DFT results

## W₂SSe₂Te (Cm)
r2SCAN+D3(BJ) results
volume: 21.2 Å³/atom

## cubic potassium trifluorozincate
DFT-PBEsol results
remark: doubtful
hole effective mass (harmonic mean over directions): 1.093 m0

## Sc₃AlN₄ (scandium aluminum nitride) (I4/mmm), (100) face, 11.0 Å film
DFT-PBEsol results
mean distance to the closest neighbouring atom: 2.110 angstrom
film thickness t from the outermost nuclear positions: 8.821 angstrom
minimum distance between any two atoms: 2.022 angstrom

## CsCl-type ruthenium monosilicide, (110) face, 10.4 Å film
PW91 results
remark: doubtful: it includes the strain energy of another functional's geometry
surface energy γ: 1.64 J/m²

## GaAl₂BAs₄ (Pm), neutral Vac_As defect (site 4 of 4), 32-atom cell
DFT-PBE results
theoretical widest gap in the density of states around EF: 0.418 eV
theoretical E_LUMO − E_HOMO: 0.000 eV

## CuSi₂P₃ (P3m1), (11-20) face, 3.8 Å film
DFT-PBE results
theoretical Eg (direct): 0.963 eV

## Hg2SSe (P3m1), neutral Se vacancy, under -3% of biaxial strain in the (0001) plane, 36-atom cell, from the pure elements
MACE-MPA-0 (machine-learned potential) results
energy of formation: 0.84 eV

## rock-salt calcia (Fm-3m), (001) face, 14.2 Å film
PBE+D4 results
CBM depth below vacuum: 1.08 eV
measured: CaO (Fm-3m): electron affinity = 1 eV

## Pt₂Si₃ (platinum silicide) (P6₃/mmc), (0001) face, 18.2 Å film
DFT-PBE results
surface energy γ: 1.11 J/m²

## Nb2AsP (Pmm2)
DFT-PBEsol results
remark: doubtful
GH: 105.5 GPa
modulus of elasticity (Hill average): 267.2 GPa
Poisson's ratio from the Hill-averaged bulk and shear moduli: 0.266
speed of sound (longitudinal, polycrystalline): 6.685 km s⁻¹
transverse acoustic velocity vT in polycrystalline form: 3.773 km s⁻¹
Debye temperature ΘD from the average sound velocity: 492.4 K

## molybdenum dinitride (MoN₂) (P6₃/mmc), Ta_Mo defect, 1 in 8
DFT (LDA) results
theoretical widest gap in the density of states around EF: 0.851 eV
theoretical E_LUMO − E_HOMO: 0.000 eV

## tetrataenite (NiFe), (101) face, 8.2 Å film
PET-OMat-S (machine-learned potential) results
surface energy γ: 2.15 J/m²

## titanium(II) sulfide (TiS) (P-6m2)
DFT-PBEsol results
Fermi velocity averaged over the Fermi surface: 2.508 10⁵ m/s

## CoNi₂Si₆ (cobalt nickel silicide) (P-3m1), (11-20) face, 5.7 Å film
DFT (LDA) results
remark: doubtful: it includes the strain energy of another functional's geometry
surface energy γ: 1.91 J/m²

## Au, (001) film, about 10 Å thick
RPBE results
N(E) within ~0.2 eV of EF: 0.311 states/eV per atom

## SnGeO₄ (Cmmm)
optB88-vdW results
volume: 11.0 Å³/atom

## HfSiC₂ (R3m)
PET-MAD-S 1.6 (machine-learned potential) results
volume: 13.1 Å³/atom

## TiVC₂ (titanium vanadium carbide) (R-3m), neutral Va_V defect, 28-atom cell
DFT (r2SCAN) results
mean outward relaxation of the nearest neighbours around the defect: 0.065 angstrom
largest atomic shift in the host crystal: 0.078 angstrom

## Al₄As₃P (P-43m)
DFT-PBEsol results
theoretical density: 3.389 g/cm^3
mean distance to the closest neighbouring atom: 2.415 angstrom
a-axis length: 5.627 angstrom
average distance from As to its 4 nearest neighbors: 2.451 angstrom
average distance from P to its 4 nearest neighbors: 2.393 angstrom

## tantalum mononitride (TaN) (I4₁md)
DFT-PBE results
incompressibility: 336 GPa
measured: TaN (phase not stated): bulk modulus = 288 GPa

## WMoSe₄ (tungsten molybdenum selenide) (P-6m2), neutral Vac_Se defect (next to 3 Mo), 24-atom cell, from the pure elements
MACE-MPA-0+D3(BJ) (machine-learned potential) results
energy of formation: 2.92 eV

## HfNbO₄ (hafnium niobium oxide) (P-4m2), Zr_Hf defect, 1 in 4
DFT-PBEsol results
remark: doubtful
N(E) within ~0.4 eV of EF: 0.512 states/eV per atom

## Y2TaNbO8 (C2), Lu substituting for Y (site 1 of 2), 1 in 4
DFT (r2SCAN) results
theoretical widest gap in the density of states around EF: 4.050 eV
theoretical E_LUMO − E_HOMO: 4.050 eV

## InGaSSe (R3m), sheet, 4 layers
HSE06@PBE results
remark: doubtful
valence band maximum below the vacuum level: 4.93 eV